First-principles data

| Formula | Symmetry | Case | Functional | Remark | Result |
|---|---|---|---|---|---|
| RuO2 | Pa-3 | - | AM05 | - | density of states within about 0.4 eV of the Fermi level 0.558 states/eV per atom |
| HfTi3Ge2Si6 | C2, monoclinic | point defect Al_Ge (10-fold site), substituted fraction x = 1/6 | LDA | - | density of states within about 0.4 eV of the Fermi level 0.383 states/eV per atom |
| Ta2Pt9Al | P4/mmm, tetragonal | - | r²SCAN | - | density of states within about 0.4 eV of the Fermi level 0.594 states/eV per atom |
| WTiMo2S8 | Pmm2, orthorhombic | neutral point defect V_S (next to 2 Mo and 1 W), 24-site supercell | HSE03 | - | density of states within about 0.4 eV of the Fermi level 0.247 states/eV per atom |
| LaRhGa5 | P4/mmm | neutral La vacancy, 28-atom cell | HSE06 | - | density of states within about 0.4 eV of the Fermi level 0.309 states/eV per atom |
| Cu6NbWTe8 | P-4m2, tetragonal | neutral point defect Te_Cu (site 2 of 3), 32-site supercell | BEEF-vdW | - | density of states within about 0.4 eV of the Fermi level 0.389 states/eV per atom |
| TaCu3Zn2 | P4/mmm, tetragonal | point defect Hf_Ta, substituted fraction x = 1/4 | r²SCAN | - | density of states within about 0.4 eV of the Fermi level 0.422 states/eV per atom |
| Ba2MgPd4Sb3 | P-4m2, tetragonal | neutral point defect C_i, 30-site supercell | optB88-vdW | - | density of states within about 0.4 eV of the Fermi level 0.406 states/eV per atom |
| In3NPSb | Cm | - | r2SCAN+D3(BJ) | - | density of states within about 0.4 eV of the Fermi level 0.119 states/eV per atom |
| HfZr6C2N5 | Imm2, orthorhombic | point defect B_N (site 4 of 5), substituted fraction x = 1/10 | HSE06 | - | density of states within about 0.4 eV of the Fermi level 0.222 states/eV per atom |
| Mg2Sc3Ag | P4/mmm, tetragonal | point defect Li_Ag, x_Li = 11.1% | vdW-DF3-opt1 | - | density of states within about 0.4 eV of the Fermi level 1.122 states/eV per atom |
| D022 TaPd3 | I4/mmm, tetragonal | point defect Re_Pd (site 2 of 2), x_Re = 6.67% | r²SCAN | - | density of states within about 0.4 eV of the Fermi level 0.520 states/eV per atom |
| Mg2Cu5Ga4 | Fmmm | - | PBEsol | - | density of states within about 0.4 eV of the Fermi level 0.274 states/eV per atom |
| ZnPb3Se4 | Pm-3m | - | EV93 | - | density of states within about 0.4 eV of the Fermi level 0.191 states/eV per atom |
| Hf3Si2 | P4/mbm, tetragonal | - | r2SCAN+rVV10 | - | density of states within about 0.4 eV of the Fermi level 0.617 states/eV per atom |
| Bi4Se2S | C2/m | - | r2SCAN+D3(BJ) | - | density of states within about 0.4 eV of the Fermi level 0.134 states/eV per atom |
| BaCu2P2 | Cmme | As substituting for P (4-fold site), 1 in 12 | r²SCAN | - | density of states within about 0.4 eV of the Fermi level 0.351 states/eV per atom |
| Hf2ZrC2N | P-3m1, trigonal | - | mBEEF | - | density of states within about 0.4 eV of the Fermi level 0.151 states/eV per atom |
| MnGaGe | P4/nmm, tetragonal | point defect Pb_Ga, substituted fraction x = 1/8 | HSE06 | - | density of states within about 0.4 eV of the Fermi level 0.291 states/eV per atom; spin polarisation near the Fermi level -3.15 %; largest spin moment on one atom 4.104 μB |
| LaY2In9 | P4/mmm, tetragonal | point defect Sc_Y, substituted fraction x = 1/4 | r2SCAN+SOC | - | density of states within about 0.4 eV of the Fermi level 0.426 states/eV per atom |
| AuAgSn4 | C2/m | As substituting for Sn, 1 in 16 | r2SCAN+rVV10 | - | density of states within about 0.4 eV of the Fermi level 0.390 states/eV per atom |
| Bi4SeS | P-3m1, trigonal | - | HSE06 | - | density of states within about 0.4 eV of the Fermi level 0.396 states/eV per atom |
| Y6Pt13Ga4 | Im-3m, cubic | point defect Zn_Pt (next to 6 Y), substituted fraction x = 1/26 | HSE06 | - | density of states within about 0.4 eV of the Fermi level 0.318 states/eV per atom |
| Zr2Rh2Ag | P4/mbm, tetragonal | point defect Ti_Zr, substituted fraction x = 1/12 | HSE06 | - | density of states within about 0.4 eV of the Fermi level 0.500 states/eV per atom |
| TaNb12Sb3 | Pmmm, orthorhombic | point defect Ti_Nb (site 3 of 5), x_Ti = 8.33% | LAK | - | density of states within about 0.4 eV of the Fermi level 0.771 states/eV per atom |
| Al4NPAs2 | Pmm2, orthorhombic | point defect C_N, substituted fraction x = 1/4 | HSE03 | - | density of states within about 0.4 eV of the Fermi level 0.143 states/eV per atom |
| cubic Laves phase NbCr2 | - | point defect Re_Cr, substituted fraction x = 1/16 | PBEsol | - | density of states within about 0.4 eV of the Fermi level 1.156 states/eV per atom |
| Ir3Co11 | P-6m2, hexagonal | - | r2SCAN-L | - | density of states within about 0.4 eV of the Fermi level 1.039 states/eV per atom; spin polarisation near the Fermi level -35.00 %; largest spin moment on one atom 1.733 μB |
| PdPtNi2GeTi | P4mm, tetragonal | - | LDA | doubtful: the average over energy may be far from the value at the Fermi level itself, and can even change the other way | density of states within about 0.4 eV of the Fermi level 0.490 states/eV per atom |
| La8Sb5Te | I-4 | Mo substituting for Sb (site 2 of 2), 1 in 10 | PBEsol | - | density of states within about 0.4 eV of the Fermi level 0.848 states/eV per atom |
| BaSi2 | P6/mmm, hexagonal | point defect Cs_Ba, x_Cs = 4.17% | HSE12 | - | density of states within about 0.4 eV of the Fermi level 0.401 states/eV per atom |
| Sc3HfAl8 | Cm, monoclinic | neutral point defect Hf_Al (site 2 of 4), 36-site supercell | r2SCAN+D3(BJ)+SOC | - | density of states within about 0.4 eV of the Fermi level 0.531 states/eV per atom |